Computed values

When a 2D form of ordered CuGaSe0.5S0.5Te is calculated with DFT (PBE), the calculated band-gap energy is 0.00 eV.
When WTiN in Cm is calculated with AM05, the calculated band-gap energy is 0.00 eV.